| Compound | Symmetry | Case | Method | Result |
|---|---|---|---|---|
| InAl2As3 | Imm2 | - | HSE06 | calculated minimum direct energy gap 1.909 eV |
| ordered Hg0.25Cd0.75S0.25Te0.75 | R3m | - | HISS | calculated minimum direct energy gap 0.945 eV |
| Mg4SnTe5 | Immm | - | Hartree-Fock | calculated minimum direct energy gap 5.573 eV |
| CaMo2O4 | I4_1/amd | +3.6% [100] uniaxial strain | HSE06 | calculated minimum direct energy gap 1.987 eV; maximum local spin moment 1.796 μ_B; energy difference ΔE with respect to the unstrained lattice 12.43 meV atom⁻¹; uniaxial stress (+ tensile, − compressive) 9.150 GPa |
| Cu2Ga2STe3 | C2 | +2% biaxial strain in the (001) plane | DSH+SOC | calculated minimum direct energy gap 1.453 eV |
| AuAlS2 | P42/m | - | DD-r2SCANH | calculated minimum direct energy gap 5.208 eV |
| RbCa2Cl5 | Immm | under +2.4% shear between [010] and [100] | r2SCAN | calculated minimum direct energy gap 5.469 eV |
| ordered LiGa0.5Al0.5O2 | I-4 | - | HSE06 | calculated minimum direct energy gap 6.058 eV |
| Mg3AlGaSe6 | R3m | - | HISS+SOC | calculated minimum direct energy gap 0.717 eV |
| ordered K0.5Na1.5O | P-4m2 | - | HLE16 | calculated minimum direct energy gap 3.852 eV |
| ordered Cd0.25Hg0.25Zn0.5S | Amm2 | - | PBEsol | calculated minimum direct energy gap 0.822 eV |
| thortveitite-type Sc2Ge2O7 | C2/m | - | HSE06 | calculated minimum direct energy gap 6.412 eV |
| BeHgGeS4 | I-4 | in the unit cell of BeHgGeSe4 | HISS | calculated minimum direct energy gap 2.785 eV |
| Ca2MgTe3 | Cc | - | HSE06 | calculated minimum direct energy gap 3.604 eV |
| AlB3N4 | P-43m | uniaxially strained by +3% along [111], zero transverse strain | LDA | calculated minimum direct energy gap 3.373 eV |
| Cu2ZnSnS4 | I-4 | +2.4% biaxial strain in the (001) plane, other dimensions held | r2SCAN+rVV10+SOC | calculated minimum direct energy gap 0.286 eV |